r2SCAN+rVV10 run on KBaP (space group F4̄3m) finished: electron band mass = 0.81 m₀
HSE run on YOCl (space group R3̄m) finished: calculated electronic band gap = 5.8 eV
HSE run on SrTe (space group F-43m) finished: magnetic moment per atom = 0.0 μB/atom
r²SCAN run on KAl(SO4)2 (space group R-3) finished: magnetic moment per atom = 0.0 μB/atom
r²SCAN run on Zr₆IrIn₂ (space group P6̄2m) finished: density = 8.06 g cm⁻³, cohesive energy = 5.59 eV atom⁻¹, DOS(E_F) = 1.045 per eV per atom
HSE run on NaGeI₃ (space group P1) finished: calculated electronic band gap = 2.6 eV
scattering in proportion to the density of states in PBEsol run on K₃Au₃P₂ (space group R3̄m), temperature: 600, doping: 19 finished: thermoelectric power for 10¹⁹ electrons/cm³ at 600 K in the DOS scattering model = -335 μV K⁻¹, thermopower at 600 K for 10¹⁹ cm⁻³ hole doping with a scattering rate proportional to the density of states = 442 μV K⁻¹
r²SCAN run on Be₂SiS₄ (space group I4̄) finished: magnetic moment per atom = 0.0 μB/atom
r2SCAN+D4 run on ordered HfSe₁.₅S₁.₅ (space group Pm) finished: magnetic moment per atom = 0.0 μB/atom
r²SCAN run on NaCaBO₃ (space group P2₁3) finished: magnetic moment per atom = 0.0 μB/atom
Boltzmann equation in r2SCAN run on Th3P4-type Th₃As₄, temperature: 600 finished: κ_l,avg (600 K, phonon BTE, r2SCAN) = 1.65 W/mK, lattice thermal conductivity along the least conductive direction at 600 K (BTE, r2SCAN) = 1.65 W/mK, κ_ph anisotropy ratio (max/min, 600 K, r2SCAN-BTE) = 1.00, average phonon linewidth-to-frequency ratio at 600 K from the Boltzmann transport equation with r2SCAN = 1.6 %, r2SCAN BTE coherent share of κ_lat at 600 K = 9 %
rev-vdW-DF2 run on LiNbO2 (space group P63/mmc) finished: magnetic moment per atom = 0.0 μB/atom
rev-vdW-DF2 run on CaCuO₂ (space group Amm2) finished: density = 4.60 g cm⁻³, formation energy with respect to competing phases = 41 meV atom⁻¹
r²SCAN run on KScTe2 (space group R-3m) finished: clamped-ion dielectric permittivity ε(∞) = 7.11
r²SCAN run on Zr5Pd3H (space group P63/mcm) finished: density = 8.05 g cm⁻³, cohesive energy = 5.25 eV atom⁻¹, DOS(E_F) = 1.131 per eV per atom
r²SCAN run on Hf₂TiSb (space group I4̄2m) finished: volume = 21 A^3/atom